Simulation summary

MACE-MPA-0 (machine-learned potential) predicts that AlIn3Ga4As8 (R3m) has a bulk modulus of 57 GPa.

GGA-PBE gives a neutral vacant tellurium site (Va_Te) (next to 2 Ti and 1 Zr) in a sheet of ZrTiSe2Te2 (pure-element reservoirs, 36-atom supercell) a formation energy of 1.33 eV.

PET-OMat-S (machine-learned potential) gives the (11-20) surface of ZnSnN2 (R3m) (3.4 Å film) a surface energy of 0.99 J/m².

r²SCAN gives L10 PdAu(110) surface (P4/mmm, tetragonal) (8.0 Å thick film) (remark: doubtful) a density of states within about 0.2 eV of the Fermi level of 0.852 states/eV per atom.